hybrid DFT (HSE06) gives lead substituting for aluminum (Pb$_{\mathrm{Al}}$) in YAG (yttrium aluminum garnet) (Ia$\bar{3}$d, #230) (lattice site of multiplicity 16 and Wyckoff letter a, bonded to 6 O, bond lengths averaging 1.92 Å) a nearest-neighbour Pb–O distance, charge state +1 of 2.11 angstrom, an off-center displacement of Pb (charge state +1) of 0.00 angstrom, a nearest-neighbour Pb–O distance, charge state -1 of 2.35 angstrom and an off-center displacement of Pb (charge state -1) of 0.00 angstrom.
hybrid DFT (HSE06) predicts that lead substituting for tellurium (Pb$_{\mathrm{Te}}$) in paratellurite (tellurium(IV) oxide) (remark: this charge state isn't settled) has a nearest-neighbour Pb–O distance, charge state -2 of 2.29 angstrom and an off-center displacement of Pb (charge state -2) of 0.38 angstrom.
DD-RSH-CAM gives lead substituting for zirconium (Pb$_{\mathrm{Zr}}$) in monoclinic zirconium oxide (P2$_1$/c, #14) a nearest-neighbour Pb–O distance, charge state 0 of 2.10 angstrom, an off-center displacement of Pb (charge state 0) of 0.04 angstrom, a nearest-neighbour Pb–O distance, charge state -2 of 2.25 angstrom and an off-center displacement of Pb (charge state -2) of 0.13 angstrom.